[r2SCAN] RbH2PO2 (space group Pnma, orthorhombic), (100)-oriented surface, H termination above RbPO2: outer atoms move out from slab middle (H) = -0.05 Å
[HSE06] Bi12SnO20 (space group I23), Sn vacancy: transition level above valence band (+1/-4) = 1.44 eV, transition level below conduction band (+1/-4) = 2.08 eV